First-principles data

Cr<sub>5</sub>GeB<sub>2</sub> in I4/mcm; r²SCAN; bulk elastic modulus 154 GPa
Sr2YAgSe4 in P2/m; r2SCAN+rVV10; bulk elastic modulus 56 GPa